We ran r2SCAN+rVV10 on one NO molecule in Si₄O₅N₂ in non-crystalline form (at rest in the deepest energy well of a single cell, centered 2.94 Å from the closest atom of the undisturbed matrix, with a closest contact of 2.77 Å between N and O) (remark: a learned potential made the glass; the search can miss sites where the gas takes an electron or reacts) and found that its overall charge on the molecule by Bader partitioning is -0.03 e, its retained fraction of the free molecule's spin moment, m/m_free is 0.97, its bond length of the molecule is 1.166 Å, its displacement of the most displaced atom of the amorphous host is 0.04 Å and its strain energy of the glass network is 0.00 eV.

When one HF molecule in amorphous SiOCN with 11% H (modelled as Si40O40N18C10H14) (at one cell's bottleneck, centred 2.55 Å from the nearest atom of the undisturbed glass, closest contact H to O 2.33 Å, at the transition state) is calculated with r2SCAN+rVV10 (remark: the glass is a bond-switching model; for the intact gas, which may also react with the glass), the overall charge on the molecule by Bader partitioning is -0.03 e, the bond length of the molecule is 0.937 Å, the displacement of the most displaced atom of the amorphous host is 0.06 Å and the strain energy of the glass network is 0.03 eV.

When one H2O molecule in hydrogenated amorphous silicon carbide (SiC:H) with 42% H (modelled as Si40C44H60) (at one cell's bottleneck, centred 1.56 Å from the nearest atom of the undisturbed glass, closest contact H to H 1.37 Å, at the transition state) is calculated with r2SCAN+rVV10 (remark: the glass is a bond-switching model), the overall charge on the molecule by Bader partitioning is -0.05 e, the maximum bond length in the molecule is 0.975 Å, the displacement of the most displaced atom of the amorphous host is 0.65 Å and the strain energy of the glass network is 0.78 eV.

When one H2O molecule in Ta₃N₅ in non-crystalline form (at rest in the deepest energy well of a single cell, centered 2.05 Å from the closest atom of the undisturbed matrix, with a closest contact of 1.62 Å between H and N) is calculated with r2SCAN+rVV10 (remark: a learned potential made the glass; bonds of the glass change; for the intact gas, which may also react with the glass), the overall charge on the molecule by Bader partitioning is -0.06 e, the maximum bond length in the molecule is 1.024 Å, the displacement of the most displaced atom of the amorphous host is 0.64 Å and the strain energy of the glass network is 0.75 eV.

When one HF molecule in a-SiCN:H with 21 at.% H (modeled as Si₄₆N₃₂C₂₆H₂₈) (at rest in the deepest energy well of a single cell, centered 2.26 Å from the closest atom of the undisturbed matrix, with a closest contact of 1.64 Å between H and N) is calculated with r2SCAN+rVV10 (remark: the glass is a bond-switching model; for the intact gas, which may also react with the glass), the overall charge on the molecule by Bader partitioning is -0.10 e, the bond length of the molecule is 0.988 Å, the displacement of the most displaced atom of the amorphous host is 0.27 Å and the strain energy of the glass network is 0.10 eV.

When one CO molecule in porous organosilicate glass (SiCOH) with a CH3:Si ratio of 2:3 (Si₂₇C₁₈O₄₅H₅₄ model) (guest at the saddle point, in the migration bottleneck of one glass model, centred 3.24 Å from the nearest atom before gas insertion, tightest contact C to H 2.95 Å) is calculated with r2SCAN+rVV10 (remark: the glass is a bond-switching model; what the saddle joins is unconfirmed; a lower path may be missing; the top is approximate, as no saddle converged), the overall charge on the molecule by Bader partitioning is 0.00 e, the bond length of the molecule is 1.135 Å, the displacement of the most displaced atom of the amorphous host is 0.12 Å and the strain energy of the glass network is 0.00 eV.

When one HCl molecule in P-doped amorphous SiO2 (PSG) with eight Si atoms for every P atom (simulation cell Si₃₂P₄O₇₄) (at rest in the deepest energy well of a single cell, centered 3.06 Å from the closest atom of the undisturbed matrix, with a closest contact of 1.86 Å between H and O) is calculated with r2SCAN+rVV10 (remark: the glass is a bond-switching model; for the intact gas, which may also react with the glass), the overall charge on the molecule by Bader partitioning is 0.00 e, the bond length of the molecule is 1.296 Å, the displacement of the most displaced atom of the amorphous host is 0.07 Å and the strain energy of the glass network is 0.04 eV.

We ran r2SCAN+rVV10 on one N2 molecule in hydrogenated amorphous carbon (a-C:H) with 36% H (modelled as C96H54) (at one cell's bottleneck, in a ring of 21 C atoms, centred 1.34 Å from the nearest atom of the undisturbed glass, closest contact N to H 2.03 Å, at the transition state) (remark: the glass is a bond-switching model; for the intact gas, which may also react with the glass) and found that its overall charge on the molecule by Bader partitioning is -0.07 e, its bond length of the molecule is 1.114 Å, its displacement of the most displaced atom of the amorphous host is 0.89 Å and its strain energy of the glass network is 0.70 eV.

We ran r2SCAN+rVV10 on one HCl molecule in amorphous SiO₂ (densified) (at rest in the deepest energy well of a single cell, centered 2.38 Å from the closest atom of the undisturbed matrix, with a closest contact of 1.89 Å between H and O) (remark: the glass is a bond-switching model; for the intact gas, which may also react with the glass) and found that its overall charge on the molecule by Bader partitioning is 0.01 e, its bond length of the molecule is 1.296 Å, its displacement of the most displaced atom of the amorphous host is 0.41 Å and its strain energy of the glass network is 0.30 eV.

We ran r2SCAN+rVV10 on one H2 molecule in amorphous GeS2 (at one cell's bottleneck, in a ring of 9 Ge and 8 S atoms, centred 2.37 Å from the nearest atom of the undisturbed glass, closest contact H to S 2.49 Å, at the transition state) (remark: a learned potential made the glass; the top is approximate, as no saddle converged) and found that its overall charge on the molecule by Bader partitioning is -0.03 e, its bond length of the molecule is 0.746 Å, its displacement of the most displaced atom of the amorphous host is 0.49 Å and its strain energy of the glass network is 0.17 eV.

When one triplet O2 molecule in SiBCN glass (H atomic fraction 8%, model stoichiometry Si₂₈B₂₄N₅₄C₈H₁₀) (at rest in the deepest energy well of a single cell, centered 2.52 Å from the closest atom of the undisturbed matrix, with a closest contact of 2.30 Å between O and H) is calculated with r2SCAN+rVV10 (remark: the glass is a bond-switching model; the search can miss sites where the gas takes an electron or reacts), the overall charge on the molecule by Bader partitioning is -0.08 e, the retained fraction of the free molecule's spin moment, m/m_free is 0.97, the bond length of the molecule is 1.231 Å, the displacement of the most displaced atom of the amorphous host is 0.05 Å and the strain energy of the glass network is 0.01 eV.

When one H2O molecule in fluorinated silicate glass (SiOF) containing 7 at.% F (Si₃₆F₈O₆₈ cell) (at rest in the deepest energy well of a single cell, centered 3.23 Å from the closest atom of the undisturbed matrix, with a closest contact of 2.33 Å between H and F) is calculated with r2SCAN+rVV10 (remark: the glass is a bond-switching model), the overall charge on the molecule by Bader partitioning is 0.01 e, the maximum bond length in the molecule is 0.969 Å, the displacement of the most displaced atom of the amorphous host is 0.07 Å and the strain energy of the glass network is 0.03 eV.

We ran r2SCAN+rVV10 on one H2O molecule in methylated silica glass (SiCOH) with equal numbers of methyl groups and Si atoms (simulation cell Si₂₂C₂₂O₃₃H₆₆) (at rest in the deepest energy well of a single cell, centered 2.04 Å from the closest atom of the undisturbed matrix, with a closest contact of 1.90 Å between H and O) (remark: the glass is a bond-switching model) and found that its overall charge on the molecule by Bader partitioning is -0.02 e, its maximum bond length in the molecule is 0.972 Å, its displacement of the most displaced atom of the amorphous host is 0.44 Å and its strain energy of the glass network is 0.06 eV.

We ran r2SCAN+rVV10 on one N2 molecule in hydrogenated amorphous silicon, with 10% H (modelled as H12Si108) (at one cell's bottleneck, in a ring of 16 Si atoms, centred 1.34 Å from the nearest atom of the undisturbed glass, closest contact N to H 2.07 Å, at the transition state) (remark: a learned potential made the glass; for the intact gas, which may also react with the glass) and found that its overall charge on the molecule by Bader partitioning is -0.10 e, its bond length of the molecule is 1.115 Å, its displacement of the most displaced atom of the amorphous host is 0.88 Å and its strain energy of the glass network is 0.94 eV.

We ran r2SCAN+rVV10 on one HF molecule in amorphous silicon nitride with 20 at.% incorporated H (SiN:H, simulated as Si₄₄N₆₂H₂₆) (at rest in the deepest energy well of a single cell, centered 2.12 Å from the closest atom of the undisturbed matrix, with a closest contact of 1.61 Å between H and N) (remark: the glass is a bond-switching model; for the intact gas, which may also react with the glass) and found that its overall charge on the molecule by Bader partitioning is -0.09 e, its bond length of the molecule is 0.992 Å, its displacement of the most displaced atom of the amorphous host is 0.31 Å and its strain energy of the glass network is 0.12 eV.

When one H2 molecule in TiSi₂O₆ in non-crystalline form (at rest in the deepest energy well of a single cell, centered 3.09 Å from the closest atom of the undisturbed matrix, with a closest contact of 2.90 Å between H and O) is calculated with r2SCAN+rVV10 (remark: a learned potential made the glass), the overall charge on the molecule by Bader partitioning is 0.00 e, the bond length of the molecule is 0.747 Å, the displacement of the most displaced atom of the amorphous host is 0.02 Å and the strain energy of the glass network is 0.00 eV.

When one H2O molecule in Al₃O₃N in non-crystalline form (at rest in the deepest energy well of a single cell, centered 1.88 Å from the closest atom of the undisturbed matrix, with a closest contact of 1.77 Å between H and O) is calculated with r2SCAN+rVV10 (remark: a learned potential made the glass; bonds of the glass change; for the intact gas, which may also react with the glass), the overall charge on the molecule by Bader partitioning is -0.08 e, the maximum bond length in the molecule is 0.991 Å, the displacement of the most displaced atom of the amorphous host is 0.65 Å and the strain energy of the glass network is 0.92 eV.

We ran r2SCAN+rVV10 on one NH3 molecule in SiCO glass without hydrogen (carbon content 9 at.%, represented by Si₄₂C₁₀O₆₄) (at rest in the deepest energy well of a single cell, centered 2.31 Å from the closest atom of the undisturbed matrix, with a closest contact of 2.00 Å between N and Si) (remark: the glass is a bond-switching model; for the intact gas, which may also react with the glass) and found that its overall charge on the molecule by Bader partitioning is 0.08 e, its maximum bond length in the molecule is 1.025 Å, its displacement of the most displaced atom of the amorphous host is 0.36 Å and its strain energy of the glass network is 1.15 eV.

When one N2 molecule in HfSiO₄ in non-crystalline form (at rest in the deepest energy well of a single cell, centered 3.1 Å from the closest atom of the undisturbed matrix, with a closest contact of 2.71 Å between N and Hf) is calculated with r2SCAN+rVV10 (remark: a learned potential made the glass; bonds of the glass change), the overall charge on the molecule by Bader partitioning is -0.01 e, the bond length of the molecule is 1.111 Å, the displacement of the most displaced atom of the amorphous host is 0.78 Å and the strain energy of the glass network is 0.08 eV.

When one N2 molecule in amorphous Ta2O5 (at one cell's bottleneck, in a ring of 5 Ta and 5 O atoms, centred 1.58 Å from the nearest atom of the undisturbed glass, closest contact N to O 2.21 Å, at the transition state) is calculated with r2SCAN+rVV10 (remark: a learned potential made the glass; bonds of the glass change), the overall charge on the molecule by Bader partitioning is -0.11 e, the bond length of the molecule is 1.114 Å, the displacement of the most displaced atom of the amorphous host is 1.04 Å, the strain energy of the glass network is 1.71 eV and the residual strain energy after gas removal is 0.27 eV.

When one HCl molecule in organosilicate glass (SiCOH) with CH2 as a quarter of its bridges (modelled as Si32C16O48H32) (at one cell's lowest site, centred 3.13 Å from the nearest atom of the undisturbed glass, closest contact H to O 1.82 Å, at rest) is calculated with r2SCAN+rVV10 (remark: the glass is a bond-switching model), the overall charge on the molecule by Bader partitioning is -0.04 e, the bond length of the molecule is 1.307 Å, the displacement of the most displaced atom of the amorphous host is 0.04 Å and the strain energy of the glass network is 0.03 eV.

We ran r2SCAN+rVV10 on one N2 molecule in Al₂O₃ in non-crystalline form (guest at the saddle point, in the migration bottleneck of one glass model, centred 1.42 Å from the nearest atom before gas insertion, tightest contact N to Al 1.99 Å) (remark: a learned potential made the glass; bonds of the glass change; for the intact gas, which may also react with the glass; one of the path's saddles is unconfirmed, so the barrier may be too low; a lower path may be missing) and found that its overall charge on the molecule by Bader partitioning is -0.30 e, its bond length of the molecule is 1.114 Å, its displacement of the most displaced atom of the amorphous host is 1.54 Å and its strain energy of the glass network is 3.27 eV.

When one CO2 molecule in organosilicate glass (SiCOH) with CH3/Si = 1/3 (Si₃₀C₁₀O₅₅H₃₀ model) (at rest in the deepest energy well of a single cell, centered 3 Å from the closest atom of the undisturbed matrix, with a closest contact of 2.72 Å between O and H) is calculated with r2SCAN+rVV10 (remark: the glass is a bond-switching model), the overall charge on the molecule by Bader partitioning is -0.02 e, the maximum bond length in the molecule is 1.169 Å, the displacement of the most displaced atom of the amorphous host is 0.21 Å and the strain energy of the glass network is 0.02 eV.

When one N2 molecule in sp²-bonded amorphous BN (at rest in the deepest energy well of a single cell, centered 3.13 Å from the closest atom of the undisturbed matrix, with a closest contact of 2.97 Å between N and B) is calculated with r2SCAN+rVV10 (remark: the glass is a bond-switching model; for the intact gas, which may also react with the glass), the overall charge on the molecule by Bader partitioning is -0.04 e, the bond length of the molecule is 1.113 Å, the displacement of the most displaced atom of the amorphous host is 0.04 Å and the strain energy of the glass network is 0.01 eV.